We ran rev-vdW-DF2 on a bilayer of α-In2Se3-type Ga2Te3 (fourfold side down) in AbBcA CbBaC stacking (registry given bottom first, anions in caps) (remark: not checked against measurements; rough, as the gap is nearly or fully closed; a layer's own planes slip at some shifts, so it may keep its form only by symmetry; sensitive to the choice of valence shells) and found that its energy relative to the AbBcA BaAcB stacking is -5.80 meV per unit cell and its vdW gap d$_{vdW}$ (atomic plane to atomic plane) is 3.232 Å. When HfO$_{2}$ in the antipolar orthorhombic phase, space group Pbca (No. 61) (coherent with the (101) plane of the polar phase at +3% biaxial strain, in its own most stable orientation) is calculated with DFT (LDA) (remark: not checked against measurements), the total energy relative to the ferroelectric orthorhombic (Pca2_1) film is -12.6 meV per formula unit.